Calculated properties

Calculations on RuCo2NiSi8 (C2/m) (+0.5% biaxial strain in the (010) plane) with DFT (PBE) yield a volume of 14 Å³/atom.
With DFT (PBEsol), we obtain for Ti7CN6 (#166) (-3.6% strain along the [1-100] axis, no transverse cell relaxation) a DOS within ~0.4 eV of EF of 0.358 states/eV per atom, an energy relative to the unstrained structure of 22.81 meV per atom and an applied uniaxial stress (σ > 0 for tension) of -22.43 GPa.
Calculations on Pb2NiWO6 (#225) with PBE0 yield a maximum atom-resolved spin moment of 1.745 Bohr magnetons.
Calculations on HfPtS4 (P2/m) with DFT-LDA yield a direction-averaged hole mass mh (harmonic mean) of 0.584 m_e.
Calculations on Ge2InSbTe5 (#156) with rVV10 yield a volume of 32 Å³/atom.
With DFT (PBEsol), we obtain for VTaNbC3 (#156) a volume of 10 Å³/atom.
Calculations on Au4C2Ge (#160) (at p = 3 GPa) with DFT-LDA (remark: doubtful) yield a N(EF) of 0.404 states/eV per atom.
Calculations on CrN (I4/mmm) (+1% biaxial strain in the (001) plane) with revPBE (remark: doubtful) yield a DOS within ~0.4 eV of EF of 0.530 states/eV per atom.